First-principles data

When Sb on Si's site in amorphous SiO2 (mean over sites) is calculated with HSE (remark: this method missed its lab check; a learned potential made the glass; HSE06 spreads holes too much in silica), the vertical defect level above E$_v$, charge state -1 to 0 is 2.17 eV and the energy separation from the vertical -1 → 0 level up to the conduction band edge is 5.32 eV.
When Re on Ge's site in amorphous GeO2 (mean over sites) is calculated with HSE (remark: this method missed its lab check; a learned potential made the glass), the vertical defect level above E$_v$, charge state +2 to +1 is 3.44 eV, the energy separation from the vertical +2 → +1 level up to the conduction band edge is 1.79 eV, the vertical defect level above E$_v$, charge state +1 to +2 is 0.54 eV, the energy separation from the vertical +1 → +2 level up to the conduction band edge is 4.68 eV, the vertical defect level above E$_v$, charge state +1 to 0 is 4.96 eV and the energy separation from the vertical +1 → 0 level up to the conduction band edge is 0.27 eV.